First-principles data

Formula; Symmetry; Case; Theory; Result
Au7Bi; Fm-3m; Sn substituting for Bi, 1 in 4; DFT-PBEsol; density of states within about 0.4 eV of the Fermi energy 0.342 states/eV per atom
tetragonal BaPt2P; I41/amd, #141; substitutional C impurity at the P site (C_P), 1 out of 8; DFT-PBEsol; substitution energy E_sub 2.6 eV
hexagonal BaGeAs; P-6m2, #187; (11-20) surface, 13.7 Å thick layer; DFT-PBEsol; density of states within about 0.2 eV of the Fermi energy 0.284 states/eV per atom
monoclinic AgH3NBr; P21/m, #11; (0 1 0) surface, 11.8 Å thick layer; vdW-DF2; ionization energy 5.7 eV